First-principles data

r2SCAN+rVV10 run on Na2 O2 in P-62m finished: bulk modulus = 60 GPa
PBE run on As2 Li2 Np1 in I4/mmm finished: largest atomic moment = 3.59 μB, magnetisation = 0.00 T, size of the spin polarisation at Fermi level = 0.0 %, lead of parallel spins over the best other order = -25 meV per magnetic atom
PBE run on Ca1 In1 Mg1 in Pnma finished: bulk modulus = 34 GPa
r2SCAN run on VF3 in Fd-3m finished: theoretical band gap = 0.35 eV
r2SCAN+U run on Ni2 O4 Si1 in P-3 finished: energy of formation = -1.95 eV/atom; vs experiment: Ni2 O4 Si1 (olivine, Pnma): formation enthalpy -1396.5 kJ/mol (298 K)
a test of r2SCAN's magnetic order (no splitting calculated) run on O3-type KCrO2 finished: mean altermagnetic splitting in HSE06 = 0.000 eV
r2SCAN+rVV10 run on Bi1 O2 Tl1 in R-3m finished: theoretical band gap = 0.00 eV
DD-r2SCANH with spin-orbit coupling run on pyrite-type MgTe2 finished: theoretical band gap = 1.85 eV